First-principles data

Calculations on NbMoS$_{4}$ (Pm) with rMS-RPBEl (remark: doubtful: it includes the strain energy of another functional's geometry) yield a formation energy referenced to the R3m phases of MoS$_{2}$ and NbS$_{2}$ of 12.48 meV per atom.
With r²SCAN+D3(BJ), we obtain for NbMo$_{3}$S$_{8}$ (R3m) (remark: doubtful: the cell and its end members may not have kept one structure) a formation energy referenced to the R3m phases of MoS$_{2}$ and NbS$_{2}$ of -0.342 meV per atom.